Computed values

Crystal; Space group; Method; Elastic constant (C11) [GPa]; Elastic constant (C12) [GPa]; Elastic constant (C13) [GPa]; Elastic constant (C22) [GPa]; Elastic constant (C23) [GPa]; Elastic constant (C33) [GPa]
monoclinic La2Fe2Si2C; C2/m, no. 12; r2SCAN; 184; 27.2; 31.0; 191; 63.5; 136